DFT results

- ordered SnS₀.₅Se₀.₂₅Te₀.₂₅ (C2/m), (100) biaxial strain, ε = +1%: PET-OMat-S (machine-learned potential) average volume per atom 28 A^3/atom
- Hg₂AgAu (Pmm2), (001) biaxial strain, ε = -2.25%: PET-OMAD-S (machine-learned potential) average volume per atom 19 A^3/atom
- TiPtN₂ (R3̄m): DFT-PBE average volume per atom 11 A^3/atom
- Al₃TaHfC₄ (P6̄m2), -1.6% axial strain in the [11̄00] direction: DFT-PBEsol average volume per atom 11 A^3/atom